Computed values

Fr2N2Br in C2/m by DFT (PBEsol) => formation energy -0.80 eV per atom
Zn₂Be₂TeS₃ in Cm by DFT (PBEsol) => formation energy -0.67 eV per atom
PtPd₃Zr₃As₄ in Cm by DFT (PBEsol) => formation energy -0.75 eV per atom
Zn₄MgO₅ in Immm by SevenNet-l3i5 (machine-learned potential) => formation energy -1.58 eV per atom
Sr₃BaS₂H₄ in Cm by DFT (PBEsol) => formation energy -1.18 eV per atom
Ru₂FeB₃ in R32 by RPA@r2SCAN => formation energy -0.19 eV per atom
PbSnSi₆C₄Ge₄ in Amm2 by MS2 (remark: doubtful: it includes the strain energy of another functional's geometry) => formation energy 0.39 eV per atom
Ni₄K₂TeSe₃ in Amm2 by SevenNet-0 (machine-learned potential) (remark: doubtful: it relaxed to a cell whose proportions differ from the given one's by over 8%) => formation energy -0.54 eV per atom
Ag2SnSeTe2 in Cmc21 by DFT (PBEsol) => formation energy -0.10 eV per atom
Ta₂HfGe₂ in P4/mbm by SCAN+rVV10 => formation energy -0.50 eV per atom
GaAgSr₂ in Amm2 by DFT (r2SCAN) => formation energy -0.34 eV per atom
Ca2Pd3RhGe2P2 in C2 by DFT (r2SCAN) => formation energy -0.85 eV per atom
CaZrP2 in R3m by hybrid DFT (HSE06) (remark: doubtful: it includes the strain energy of another functional's geometry) => formation energy -1.33 eV per atom
chalcopyrite CdGeAs2 in I-42d by PET-MAD-S 1.6 (machine-learned potential) => formation energy -0.15 eV per atom; vs observed: formation enthalpy = -64.8 kJ/mol
CrW₂V₅ in I4/mmm by MACE-MPA-0 (machine-learned potential) => formation energy -0.04 eV per atom
InAu2Sb in Pmmn by DFT (PBEsol) => formation energy -0.16 eV per atom